Calculated properties

Within r2SCAN+rVV10 with HSE06 band edges, scandium trialuminide (111) in contact with corundum-structured alumina(11$\bar{2}$0) is found to have a barrier height Φ$_{Bn}$ of 2.87 eV.
Within r2SCAN with hybrid band edges, a silicon channel with a Hf$_{0.8}$Zr$_{0.2}$O$_{1.45}$N$_{0.36}$ dielectric (remark: a learned potential made the glass; this method failed its lab check) is found to have an electron tunneling barrier of 0.826 eV and a hole tunneling barrier of 2.692 eV.